DFT results

We ran DFT-r2SCAN on Nb6FeAl (Pm-3) and found that its magnetic moment is 0.00 μB per atom.

When spinel Rh$_2$CuSe$_4$ is calculated with DFT-r2SCAN, the volume per atom is 19.5 Å³ per atom.

We ran DFT-r2SCAN on Pd$_3$CaSi$_2$ (C2/m) and found that its D$_{calc}$ is 6.85 g/cm³, its energy relative to the most stable decomposition products is 25 meV atom⁻¹, its cohesive energy per atom is 4.74 eV per atom and its DOS at the Fermi level is 0.40 per eV per atom.

We ran DD-r²SCANH with spin-orbit coupling on ThZnAsN (P4/nmm) and found that its computed bandgap is 0.96 eV.

When KAlTi3O8 (Cm) is calculated with DFT-r2SCAN, the bulk modulus B$_0$ is 150 GPa.

When OsScB$_2$ (Pnma) is calculated with DFT-r2SCAN, the heat of formation is -0.74 eV per atom.

As measured, BiTaO4 (phase not stated) has a density of 9.149 g/cm³ (from XRD lattice parameters). When beta-bismuth orthotantalate is calculated with DFT-r2SCAN, the D$_{calc}$ is 9.22 g/cm³, the energy relative to the most stable decomposition products is 8 meV atom⁻¹ and the cohesive energy per atom is 5.99 eV per atom.

We ran r²SCAN+rVV10 on Al2BiSb (I-42d) and found that its lattice contribution to the thermal conductivity at 300 K, maximized over direction (Boltzmann equation, r2SCAN functional) is 19.09 W/(m K).